First-principles data

PBEsol on HSE06 geometries gives a Lu dopant on a Hf site next to a Sn dopant on a Hf site in monoclinic HfO₂ in P2₁/c (charge +1, spin 1, about C1 symmetry, nucleus: O with 3 Hf at 2.14 to 2.21 Å and 1 O at 2.26 Å, 4.52 Å from the atom with the most spin) an isotropic hyperfine parameter a for ¹⁷O of -15.6 MHz, a ¹⁷O anisotropic HFCC A_aniso (A∥ = A_iso + 2A_aniso) of -35.0 MHz, a ¹⁷O C_Q of -6.59 MHz and a local spin population from Voronoi analysis of 0.452 electrons.
r²SCAN on HSE06 geometries predicts that La on Al's site next to interstitial O in α-Al2O3 in R-3c (charge +2, spin 1, about C1 symmetry, nucleus: O with 3 Al at 1.85 to 1.95 Å and 1 La at 2.54 Å, 6.03 Å from the atom with the most spin) (remark: in a test radical the isotropic part was over 25% off the all-electron value) has an isotropic hyperfine parameter a for ¹⁷O of -9.99 MHz and a ¹⁷O anisotropic HFCC A_aniso (A∥ = A_iso + 2A_aniso) of -6.37 MHz.
r²SCAN on HSE06 geometries predicts that Nb on Zr's site next to a vacancy of O in monoclinic ZrO2 in P21/c (charge +2, spin 1/2, on the O site with 3 Zr at a mean 2.09 Å, about C1 symmetry, nucleus: O with 1 Nb at 1.93 Å and 2 Zr at 2.18 to 2.24 Å, 1.93 Å from the atom with the most spin) (remark: in a test radical the isotropic part was over 25% off the all-electron value) has an isotropic hyperfine parameter a for ¹⁷O of 1.29 MHz and a ¹⁷O anisotropic HFCC A_aniso (A∥ = A_iso + 2A_aniso) of -2.84 MHz.